* Ga₂HgCaCl₈ [R-3, #148]: r2SCAN+rVV10 conduction-band density-of-states effective mass 5.6 m₀, effective density of states for electrons at room temperature 3.3e+20 cm⁻³, energy difference between the first and second conduction bands 0.03 eV, hole effective mass 8.3 m₀, m_h* (DOS) 15 m₀, valence-band effective DOS at room temperature 1.5e+21 cm⁻³